{"compound": "monoclinic Ag2TeO5", "space_group": "#9", "method": "r2SCAN", "stiffness matrix element C44 [GPa]": 22.7, "stiffness matrix element C55 [GPa]": 68.1, "stiffness matrix element C66 [GPa]": 31.7, "stiffness matrix element C15 [GPa]": 25.0, "stiffness matrix element C25 [GPa]": 22.0, "stiffness matrix element C35 [GPa]": -19.2}
{"compound": "Ca3RuGa3", "space_group": "C2/m", "method": "r2SCAN", "stiffness matrix element C11 [GPa]": 67.3, "stiffness matrix element C12 [GPa]": 35.9, "stiffness matrix element C13 [GPa]": 26.6, "stiffness matrix element C22 [GPa]": 71.9, "stiffness matrix element C23 [GPa]": 37.2, "stiffness matrix element C33 [GPa]": 100}
{"compound": "cubic Cu6YO8Cl", "space_group": "#225", "method": "r2SCAN", "stiffness matrix element C11 [GPa]": 220, "stiffness matrix element C12 [GPa]": 126, "stiffness matrix element C44 [GPa]": 60.7}
{"compound": "monoclinic FeNa4O3", "space_group": "#9", "method": "r2SCAN+U", "stiffness matrix element C46 [GPa]": 4.1}
{"compound": "Pd13Ga5", "space_group": "C2/m", "method": "r2SCAN", "stiffness matrix element C44 [GPa]": 70.8, "stiffness matrix element C55 [GPa]": 38.2, "stiffness matrix element C66 [GPa]": 62.3, "stiffness matrix element C15 [GPa]": 7.4, "stiffness matrix element C25 [GPa]": 5.7, "stiffness matrix element C35 [GPa]": -5.8}
{"compound": "hexagonal Pt3La7", "space_group": "#186", "method": "r2SCAN", "stiffness matrix element C11 [GPa]": 70.3, "stiffness matrix element C12 [GPa]": 47.4, "stiffness matrix element C13 [GPa]": 33.5, "stiffness matrix element C33 [GPa]": 65.4, "stiffness matrix element C44 [GPa]": 14.8}
{"compound": "orthorhombic Pt4Ni3Fe4", "space_group": "#71", "method": "r2SCAN", "stiffness matrix element C11 [GPa]": 333, "stiffness matrix element C12 [GPa]": 178, "stiffness matrix element C13 [GPa]": 125, "stiffness matrix element C22 [GPa]": 257, "stiffness matrix element C23 [GPa]": 198, "stiffness matrix element C33 [GPa]": 313}
{"compound": "monoclinic PtNiHf2", "space_group": "#11", "method": "r2SCAN", "stiffness matrix element C44 [GPa]": 94.1, "stiffness matrix element C55 [GPa]": 31.2, "stiffness matrix element C66 [GPa]": 89.7, "stiffness matrix element C15 [GPa]": 31.7, "stiffness matrix element C25 [GPa]": -7.0, "stiffness matrix element C35 [GPa]": -13.3}